Computed values

Calculations on the (100) surface of NaPd3S4 [Pm-3n] with r²SCAN yield a surface formation energy of 0.6 J/m².
With r²SCAN, against HSE06's band edges, we obtain for a Na substitutional on Ca in BaCa$_{2}$O$_{3}$ [P$\bar{3}$m1] a deepest defect level measured from the nearest band edge of 0.82 eV and a dopant acceptor ionization energy E$_{A}$ − E$_{V}$ of 0.82 eV.
Calculations on Hg$_{2}$CdSe$_{2}$S [Cmc2$_{1}$] with r²SCAN+rVV10 yield an E$_{f}$ of -0.4 eV per atom.
Calculations on a neutral vacancy on the Ca sublattice in dicalcium aluminate [Ima2] (in the calcium-rich limit) with r²SCAN yield an E$_{f}$ of 8.7 eV.
With r²SCAN, we obtain for the (102) surface of TbCoC2 [Amm2] (no spin) a surface formation energy of 1.8 J/m².
Calculations on a neutral vacancy on the In sublattice in In$_{4}$Sn$_{3}$O$_{12}$ [P$\bar{1}$] with r²SCAN yield a vacancy-induced change in total magnetic moment of 1 μ_B.
Calculations on ThAl$_{4}$Si$_{2}$ [Cmmm] with r²SCAN+rVV10 yield a modulus of elasticity in shear of 40 GPa and an E of 107 GPa.
With G0W0 with spin-orbit coupling, we obtain for Sr9Ca17BeO27 [R3m] a calculated band-gap energy of 6.0 eV.